{"compound": "GaMe3 adsorbed on AlN(0001), with three F for every four top Al atoms", "system": "1.00 intact molecules per nm²", "method": "r2SCAN+rVV10", "remark": "the slab has an unscreened polarization field; at best metastable, as a reacted form is lower in r2SCAN+rVV10; a bond of the surface opens", "shortest bond from adsorbate C to surface Al [Å]": 2.08, "shortest bond from adsorbate Ga to surface F [Å]": 1.97, "largest change in Ga-C bond length on adsorption [Å]": 0.136, "largest change in C-H bond length on adsorption [Å]": 0.019}
{"compound": "CpH adsorbed on Al-terminated D023-ZrAl3(110)", "method": "rev-vdW-DF2", "shortest bond from adsorbate C to surface Al [Å]": 2.10, "longest C-C bond length within the adsorbate [Å]": 1.53}
{"compound": "CH2CCHCCH adsorbed on Al/Cu-terminated η2-CuAl(001) (axes b < c < a)", "method": "rev-vdW-DF2", "shortest bond from adsorbate C to surface Al [Å]": 1.99, "longest C-H bond length within the adsorbate [Å]": 1.11, "longest C-C bond length within the adsorbate [Å]": 1.48}
{"compound": "CHCN adsorbed on Al/Cu-terminated θ-CuAl2(101)", "method": "rev-vdW-DF2", "shortest bond from adsorbate C to surface Al [Å]": 2.02, "shortest bond from adsorbate C to surface Cu [Å]": 2.10, "shortest bond from adsorbate N to surface Al [Å]": 1.91, "C-H bond length within the adsorbate [Å]": 1.09, "C-C bond length within the adsorbate [Å]": 1.36, "C-N bond length within the adsorbate [Å]": 1.20}
{"compound": "CCHCHC adsorbed on Al-terminated Ni2Al3(10-11)", "method": "rev-vdW-DF2", "shortest bond from adsorbate C to surface Al [Å]": 1.96, "shortest bond from adsorbate C to surface Ni [Å]": 2.25, "longest C-C bond length within the adsorbate [Å]": 1.48, "C-H bond length within the adsorbate [Å]": 1.10}
{"compound": "CCHCHCC on Al/Ir-terminated IrAl(110) with 15.6 preadsorbed Al atoms/nm²", "system": "1.02 nm² of surface per periodic cell", "method": "rev-vdW-DF2", "remark": "the surface itself rearranges", "shortest bond from adsorbate C to surface Al [Å]": 1.86, "longest C-C bond length within the adsorbate [Å]": 1.48, "C-H bond length within the adsorbate [Å]": 1.10}
{"compound": "EtCp adsorbed on Al-terminated NiAl(100)", "method": "rev-vdW-DF2", "shortest bond from adsorbate C to surface Al [Å]": 2.03, "longest C-C bond length within the adsorbate [Å]": 1.58}